Calculated properties

1. a-InGaO (In:Ga = 1:1), O atom (bonded to 2 In and 1 Ga; 3.19 Å from the defect) at interstitial H (charge -1; as H on metal; nearest metals Ga at 1.7 Å, In at 1.8 Å, Ga at 2.7 Å, In at 3.1 Å and Ga at 3.3 Å): r²SCAN (remark: such values missed their lab check; a learned potential made the glass; usually not the lowest form at this charge; includes a lasting rearrangement of the glass) quadrupole coupling C_Q of ¹⁷O 5.07 MHz, field-gradient asymmetry η 0.38
2. ordered Hf0.5Zr0.5O2 (space group Pc), F_O-Al_Hf, polar orthorhombic phase, Hf and Zr in alternate (001) planes, charge -1, spin 1/2, on the O site with 2 Hf and 1 Zr at a mean 2.11 Å, about C1 symmetry, nucleus: Zr with 6 O at 2.05 to 2.25 Å and 1 F at 2.56 Å, with the most spin: HSE06 (remark: hardly checked against measurements for such a metal; the orbital term is left out, and may be large; the isotropic part lacks core polarization) axial ⁹¹Zr hyperfine coupling b (A∥ = a + 2b) -16.7 MHz
3. a-InGaO (In:Ga = 2:1), O atom (of a hydroxyl; neighbours In at 2.13 Å (which has 5 O), In at 2.14 Å (6 O); H at 0.977 Å; 0.98 Å from the defect) at interstitial H (charge +1; as a hydroxyl; nearest metals In at 2.6 Å, In at 2.8 Å, In at 2.8 Å, Ga at 3.3 Å and In at 3.6 Å): r2SCAN ΔSCF (remark: a learned potential made the glass; without the cell's charged background, about 0.2 eV higher per unit of positive charge) core-level O 1s binding-energy shift (relative to its element's mean in the defect-free film) 1.16 eV
4. combined attack of H3PO4(aq) and H3O⁺(aq) that cleaves the Si–N bond in silicon nitride modeled as the cluster Si(NH2)2(OH)-NH2, 3 extra explicit H2O, [preassociated etchant] = 1 M, associative mechanism: LC-ωPBE-D3(BJ)/SMD//B3LYP-D4 (remark: this method missed its lab check; the change with temperature is unreliable; ωB97M-V's Si-N barriers are far below those from measured etch rates) log10 of the Eyring rate per bond in s⁻¹ (80 °C, 1 mol/L of preassociated etchant) 6.0, log10 of the Eyring rate per bond in s⁻¹ (160 °C, 1 mol/L of preassociated etchant) 7.5
5. cubic diamond (C), H_i-Be_C, charge 0, Cs symmetry, atom: the defect's H, with 1 C and 1 Be as neighbours: r²SCAN (remark: may depend on the cell's size and k-points) on-site force constant (stiffest axis, with all other atoms held) 29.7 eV/Å², on-site force constant (middle axis, with all other atoms held) 15.4 eV/Å², on-site force constant (softest axis, with all other atoms held) 2.79 eV/Å², harmonic zero-point energy with H less that with D 100 meV
6. Re (space group P63/mmc), tensile loading in the [0001] direction, uniaxial stress state: RPBE (remark: in r2SCAN the structure is unstable, or nearly so, even before it's strained) true tensile stress (at 1% tensile strain) 5.43 GPa, true tensile stress (at 2.5% tensile strain) 13.2 GPa, true tensile stress (at 5% tensile strain) 24.9 GPa, true tensile stress (at 7.5% tensile strain) 34.3 GPa, true tensile stress (at 10% tensile strain) 41.7 GPa, true tensile stress (at 12.5% tensile strain) 45.9 GPa
7. CSi (space group P63mc), C-site Si at an a-type TED, 4H polytype, b = 1/3⟨11-20⟩, line direction [0001], slip plane (1-100), lowest-energy core found, defect spacing 10.1 Å along the line: r²SCAN distance from Si to its nearest atom (at the core, charge 0) 2.04 Å, Löwdin charge of Si (at the core, charge 0) 0.03 e, distance of its best site from the core's centre (charge 0) 0.5 Å, excess Voronoi volume of its best site in the clean core (charge 0) 35.0 %
8. NiSi2 (space group Fm-3m), V_Si-W_i, in a hole beside the vacant site: r2SCAN + defect scattering theory (remark: not checked against measurements; the real crystal may never be dilute in its defects) residual resistivity in the dilute limit 31.2 μΩ cm per at.%
9. amorphous In-Ga-Zn oxide (In:Ga:Zn = 3:2:1), O atom (bonded to 2 In and 1 Ga; 2.76 Å from the defect) at an O vacancy (charge +2; the missing O was bonded to 4 In; nearest metals In at 2.4 Å, In at 2.4 Å, In at 2.6 Å, In at 2.7 Å and Ga at 3.3 Å): HSE06 on r2SCAN geometries (remark: such values missed their lab check; a learned potential made the glass; includes a lasting rearrangement of the glass) quadrupole coupling C_Q of ¹⁷O 5.30 MHz
10. displacement of 4 H2O from [Co(H2O)6]²⁺(aq) by C6H18N4(aq) to form [Co(C6H18N4)(H2O)2]²⁺(aq), ligand, in any protonation state: triethylenetetramine: PBE0-D3(BJ)/SMD//B3LYP-D4 with 12 explicit outer waters (remark: the same calculation in ωB97M-V/SMD missed its lab check; the method's mean absolute error on like measurements is 3.3 log units) log10 of the binding constant at 25 °C 21.1
11. wurtzite GaN (space group P63mc), B_Ga-As_N, charge +1, spin 1/2, about Cs symmetry, nucleus: As with 1 B at 2.22 Å and 3 Ga at 2.30 to 2.31 Å, part of the defect and with the most spin: DD-PBE0 on HSE06 geometries quadrupole coupling eQVzz/h of ⁷⁵As 232 MHz, net spin on the atom (in its Voronoi cell) 0.360 electrons
12. monoclinic HfO2 (space group P21/c), Sc_Hf-Mg_Hf, charge 0, spin 1/2, about C1 symmetry, nucleus: Sc with 7 O at 2.10 to 2.28 Å, part of the defect, 2.28 Å from the atom with the most spin: HSE06 net spin on the atom (in its Voronoi cell) -0.004 electrons, net d spin on the atom (in its PAW sphere) -0.004 electrons
13. reaction Al(N(CH3)2)Br2* → AlBr2* + N(CH3)2* on Al-terminated D023-ZrAl3(110): RPBE//rev-vdW-DF2 activation barrier from the adsorbed reactant 0.67 eV, energy of the transition state relative to the gas-phase reactant -0.85 eV
14. the aqueous conversion of [MoOCl2(OH)3]²⁻ (distorted octahedral, doublet) to [MoO2Cl2(OH)]²⁻ (trigonal bipyramidal, doublet), balanced by liquid water: r2SCAN-D4/SMD//B3LYP-D4 with no outer waters (remark: not checked against measurements) standard Gibbs energy change at 25 °C -7.5 kJ/mol
15. Ge-substituted cubic BN (F-43m) ([Ge] = 1.3×10²¹ cm⁻³, 1.56% of N sites), periodically repeated neutral impurity with 3m point symmetry, at the pure host's r2SCAN lattice constants, SOC not included: LAK on r2SCAN geometries (remark: not checked against measurements; another form is close in energy, and other methods may prefer it) calculated mean energy of the lowest minority-spin Ge p level in the gap (above the valence band edge) 1.89 eV, calculated bottom of the lowest minority-spin Ge p level in the gap (above the valence band edge) 1.72 eV, calculated top of the lowest minority-spin Ge p level in the gap (above the valence band edge) 2.13 eV, filling of the lowest minority-spin Ge p level in the gap 100 %, share on Ge of the lowest minority-spin Ge p level in the gap 35 %
16. β-Ga2O3 (space group C2/m), C on O's site next to Mg on Ga's site, charge 0, spin 1/2, on the O site with 3 Ga at a mean 1.91 Å and the Ga site with 6 O at a mean 2.00 Å, about C1 symmetry, nucleus: Ga with 3 O at 1.83 to 1.89 Å and 1 C at 1.93 Å, 1.93 Å from the atom with the most spin: HSE06 quadrupole coupling eQVzz/h of ⁶⁹Ga -43.9 MHz, field-gradient asymmetry η 0.41, net spin on the atom (in its Voronoi cell) 0.015 electrons, net s spin on the atom (in its PAW sphere) -0.005 electrons, net d spin on the atom (in its PAW sphere) 0.013 electrons
17. tetragonal Fe-doped PbTiO3 with the Fe_Ti–V_O pair sitting at its 180° (110) domain wall, in-plane a, b clamped to SrTiO3, q = +1, defect at fractional (0.5, 0.5, 0.5) and (0.5, 0.5, 0) of the paraelectric parent cell, one defect per 91 Å² of domain wall: r2SCAN on r2SCAN+rVV10 geometries (remark: not checked against measurements; the wall slides freely from some places; uncorrected for its images' field, which can attract the wall) binding energy to the wall (positive if they attract) 0.186 eV
18. H-terminated Si(110) (apart from the reaction site), band of the symmetric B-H stretch of BH2 bonded to Ge (one mode per cell) at the reacting site after the step BH3(g) → BH2* + H* (at two bonded surface atoms (bare Ge and bare Ge)), cell covering 1.3 square nanometres: r2SCAN+rVV10 (remark: the product may have lower forms) mean length of the stretching bonds 1.192 Å, Cartesian force constant between the bond's two atoms (along the bond) 22.5 eV/Å²
19. single Sb adatom on the Cu(110) surface: r2SCAN+rVV10 (remark: not checked against measurements) adsorption energy from the free atom (negative if bound) -4.236 eV
20. amorphous SiO2 containing 1.4 free OH per nm², ligand transfer O* + CF4 → O-CF3* + F*, which hands F to a top Si atom (originally bonded to 4 O), simulation cell with a 1.45 nm² cross-section parallel to the surface: RPBE//r2SCAN+rVV10 (remark: not checked against measurements; one patch of a glass that a learned potential made; the site is in a strained three-membered ring; the surface is metastable, as it has a lower form) adsorption energy before reaction (negative if bound) 0.28 eV, reaction energy (from the separated reactants to the product) -0.26 eV, reaction energy (from the separated reactants to the product, at the best site found) -1.15 eV
21. gaseous SbMe2(OiPr), name: isopropoxodimethylantimony: binary-encounter-Bethe (BEB) theory on Hartree-Fock orbitals with an ωB97M-V threshold (remark: this method missed its lab check) peak total electron-impact ionization cross section 19.5 Å²
22. TiN(111), with a full layer of O in the places of the next N, and H on one O in three, C atom (bonded to 2 F, and to O and Ti of the surface) of intact adsorbed CF2, coverage 1.08 per nm²: RPBE ΔSCF on r2SCAN+rVV10 geometries (remark: not checked against measurements; an idealized termination; at best metastable, as a reacted form is lower) core-level C 1s binding-energy shift (relative to C bonded to 2 F in gaseous CF2, after adding the adsorbate-free surface's work function) -5.90 eV
23. gaseous BCl2(NH2), name: aminodichloroborane: binary-encounter-Bethe (BEB) theory on G0W0 levels//ωB97X-D3(BJ) (remark: not checked against measurements) electron-impact ionization rate coefficient (Maxwellian electrons, kT = 2 eV) 1.8e-16 m³/s, electron-impact ionization rate coefficient (Maxwellian electrons, kT = 3 eV) 1.8e-15 m³/s, electron-impact ionization rate coefficient (Maxwellian electrons, kT = 5 eV) 1.3e-14 m³/s, electron-impact ionization rate coefficient (Maxwellian electrons, kT = 10 eV) 7.5e-14 m³/s
24. Nb (space group Im-3m), isolated 1.17 nm thick (110) slab, 5-atomic-layer slab, ordered H adsorption on the top side at a coverage of 6.4 × 10¹⁴ atoms/cm²: RPBE on rescaled r2SCAN geometries (remark: this method missed its lab check on elements' work functions) work function (mean of the top and bottom faces) 4.31 eV
25. amorphous phase of In-Ga-Zn-O with 4:1:1 cation stoichiometry, O atom (bonded to 4 In; 2.88 Å from the defect) at an O vacancy holding two H (charge 0; as two H on metals; the missing O was bonded to 4 In; nearest metals In at 2.1 Å, In at 2.2 Å, In at 2.3 Å, In at 2.4 Å and Ga at 3.2 Å): LAK on r2SCAN geometries (remark: such values missed their lab check; a learned potential made the glass) quadrupole coupling C_Q of ¹⁷O -2.25 MHz
26. amorphous In-Ga oxide (In:Ga = 1:5), O atom (bonded to 4 Ga; 2.56 Å from the defect) at interstitial H (charge +1; as a hydroxyl; nearest metals Ga at 2.3 Å, Ga at 2.5 Å, Ga at 2.5 Å, Ga at 2.7 Å and Ga at 3.2 Å): LAK on r2SCAN geometries (remark: such values missed their lab check; a learned potential made the glass) quadrupole coupling C_Q of ¹⁷O -2.97 MHz
27. short-circuited TiN(111)/wz-Al0.67Sc0.33N(0001)/TiN(111) heterostructure with each electrode terminated by its Ti plane, 8 cation planes thick, ordered alloy with zigzag chains of the rarer cation, rock-salt TiN strained to fit the film, single domain, with Y in place of all the outermost cations at its top interface, polarized toward the top interface, at the interface that the polarization points away from: r2SCAN+rVV10 (remark: not checked against measurements; the electrode is strained by up to 5.6%; an interface reacted) distance from the film's outermost cations to the electrode's first plane 2.46 Å, buckling of the electrode's first plane 0.08 Å, Bader charge of the nearer half of the electrode 5.82 e/nm², mean Bader charge of the film's outermost N -2.18 e, greatest height of the film's N beyond its outermost cations 0.85 Å
28. [CeF4(H2O)3]⁻(aq), capped trigonal prismatic, doublet: ωB97M-V/SMD//B3LYP-D4 with 12 explicit outer waters total intrinsic atomic orbital charge on the outer waters -0.24 e
29. O4SnZn2 (space group P4122), K_Sn: r²SCAN (remark: this charge state isn't settled) Bader charge of the K atom (defect charge +2) 0.84 e, Bader charge of the K atom (defect charge +1) 0.83 e, Bader charge of the K atom (defect charge 0) 0.82 e, Bader charge of the K atom (defect charge -3) 0.77 e
30. interstitial H near the interface of Al2O3 on As-terminated GaAs(001), 4.4 Å into the amorphous Al2O3 from interface 1, the upper As-terminated (001) face of GaAs against Al2O3, bonded to 1 O at charge +1, bonded to 1 Al at charge -1, Fermi level at the VBM of GaAs, against H2 molecules: HISS (remark: one site in one model; not checked against measurements) formation energy (charge +1) 0.15 eV
31. elementary step Al(CH3)2Cl2* → Al(CH3)2Cl* + Cl* on the Al/Cu-terminated η2-CuAl(001) surface, with cell axes ordered b < c < a: harmonic transition-state theory on r2SCAN+rVV10//rev-vdW-DF2 (remark: the same calculation in rev-vdW-DF2 missed its lab check on barriers; no saddle, as the path falls straight to the products) log10 of the forward rate constant in s⁻¹ (200 °C) 13.0, log10 of the forward rate constant in s⁻¹ (300 °C) 13.0, log10 of the forward rate constant in s⁻¹ (400 °C) 12.9, log10 of the backward rate constant in s⁻¹ (300 °C, per site at unit coverages) 11.0
32. reaction MoO(acac)2* → MoO(acac)* + acac* on Mo(111), acac: acetylacetonate: harmonic transition-state theory on optB88-vdW//rev-vdW-DF2 (remark: the same calculation in rev-vdW-DF2 missed its lab check on barriers; the saddle has no imaginary mode on a rigid slab; the barrier may be far too high, as the path may not begin at the reactant's lowest pose; DFT didn't follow the whole path) log10 of the forward rate constant in s⁻¹ (200 °C) 9.2, log10 of the forward rate constant in s⁻¹ (300 °C) 9.7, log10 of the forward rate constant in s⁻¹ (400 °C) 10.1, log10 of the backward rate constant in s⁻¹ (300 °C, per site at unit coverages) 5.7